Calculated properties

Crystal & Space group & Case & Functional & Remark & Result & measured \\
\hline
Hg3As2Se6 & I-43m & - & r²SCAN+rVV10 & - & volume 30.1 Å³/atom & - \\
Cr5Al8 & I4/m & - & r²SCAN & - & shear modulus 69 GPa; Young's modulus 167 GPa & - \\
Zr4Cu4In3Ge & P-43m & - & r²SCAN & - & volume 19.2 Å³/atom & - \\
MgAl2GeN4 & I-42m & - & HSE06 & - & calculated least direct gap 4.71 eV; calculated band gap with spin-orbit coupling 4.70 eV & - \\
RhSn2 & I4/mcm & (211) face & r²SCAN & - & work function 4.42 eV & - \\
HfAuGa & P63mc & - & r²SCAN & - & shear modulus 67 GPa; Young's modulus 173 GPa & - \\
LS2 & Pbcm & - & r²SCAN & - & density 2.38 g/cm³; energy above competing phases -2 meV/atom; cohesive energy 5.80 eV/atom & Li2Si2O5 (Cc): density = 2.454 g/cm³ \\
TbScBr3 & Pbam & - & r²SCAN+rVV10 & 4f moments left out & net magnetic moment 0.00 μB/atom & - \\
Fe9Ni16Hg4Bi & P4/mmm & - & r²SCAN & the magnetic order is undecided & net magnetic moment 1.24 μB/atom & - \\
GeSi19C20 & P3m1 & - & HSE06 & - & calculated band gap with spin-orbit coupling 3.10 eV & - \\
WReAlSi & P4/nmm & - & r²SCAN & - & calculated band gap 0.00 eV & - \\
La3Al & Pm-3m & - & r²SCAN & - & volume 31.0 Å³/atom & - \\
NiPd3 & P4/mmm & - & r²SCAN & - & shear modulus 70 GPa; Young's modulus 186 GPa & - \\
Sc2SeS2 & Immm & - & G0W0 with spin-orbit coupling & - & calculated band gap 2.54 eV & - \\
Zn2InSbN4 & I-4 & O at the N position & the study of a defect (r²SCAN+rVV10, against HSE06's band edges) & - & defect's formation energy in mid-gap, under the growth that favours it -0.18 eV & - \\
NaAgSc2O4 & P-3m1 & - & r²SCAN+rVV10 & or more & hole mass in the heaviest direction 50 mₑ & - \\
KTeO3 & Fm-3m & - & HSE06 & - & calculated least direct gap 2.07 eV; calculated band gap with spin-orbit coupling 0.51 eV & - \\
BaSrSc6Ti2Os6Sb2 & Pmm2 & - & r²SCAN & - & elongation of the equilibrium shape 1.01; flatness of the equilibrium shape 5.74; share of the equilibrium shape on its main form of face 75 %; mean surface energy of the equilibrium shape 0.61 J/m²; formation energy of a 5 nm particle -0.548 eV per atom; sphericity of the equilibrium shape 0.58 & - \\
Ca2CuMoO6 & P-1 & - & r²SCAN+U & - & volume 11.6 Å³/atom & - \\
GdWN3 & Pna21 & - & r²SCAN & - & formation energy -1.16 eV/atom & - \\
Zr2TaWC4 & P63/mmc & (10-12) face & r²SCAN & perhaps lowered by a distortion & surface energy 2.50 J/m2 & - \\
GdGe16PTe30 & P1 & - & HSE06 & - & calculated band gap 0.76 eV & - \\
KSi2P3 & C2/c & - & r²SCAN, with faces that a learned potential relaxed and DFT didn't & - & formation energy of a 5 nm particle, from slabs that a learned potential relaxed and DFT didn't -0.323 eV per atom & - \\
ZrTi15O32 & I-4m2 & - & HSE06 & - & calculated band gap 3.67 eV & - \\